Simulation summary

PET-MAD-S 1.6+D3(BJ) (machine-learned potential) gives Cu2TeI6 (R-3) a mean atomic volume of 34.7 Å3/atom. WC predicts that Sn2NiCu4Ag (No. 6) (biaxial ε∥ = -1%, (010) plane) has a calculated VBM–CBM gap of 0.00 eV. hybrid DFT (HSE06) gives PdCoLaSb2 (No. 129) a calculated VBM–CBM gap of 0.00 eV. HSE06+D3(BJ) predicts that ZrSeTe (No. 11) (remark: doubtful: it includes the strain energy of another functional's geometry) has a relative energy E_rel (reference: P1 structure) of 4.73 meV/atom.